{"formula": "NaBa5Ir4O18", "sg": "P1", "xc": "r2SCAN", "shear modulus [GPa]": 24, "Young's modulus of elasticity [GPa]": 63}
{"formula": "Mo2OsB2", "sg": "#127", "xc": "r2SCAN", "formation energy per atom [eV per atom]": -0.3}
{"formula": "Ta4W5", "sg": "#139", "xc": "r2SCAN", "formation energy per atom [eV per atom]": -0.1}
{"formula": "Ba2CuO2Cl2", "sg": "#139", "xc": "r2SCAN+rVV10", "net magnetization [Bohr magnetons per atom]": 0.0}